Computed values

Within r²SCAN, an O atom (bonded to 2 Ga and 1 Zn; 2.82 Å from the defect) at interstitial H (charge -1; as H on metal; nearest metals Ga at 1.8 Å, Zn at 1.8 Å, Zn at 2.8 Å, In at 2.9 Å and Ga at 3.1 Å) in amorphous indium gallium zinc oxide with an atomic ratio of In:Ga:Zn = 1:3:2 (remark: not checked against measurements; a learned potential made the glass; usually not the lowest form at this charge; without the cell's charged background, about 0.2 eV higher per unit of positive charge; with the core hole its sign may differ) is found to have an initial-state oxygen 1s core-electron binding energy minus its mean value in the film without defects of 0.40 eV and an initial-state O 1s core-level shift (CLS) from the same atom's binding energy in the pristine structure of -0.04 eV.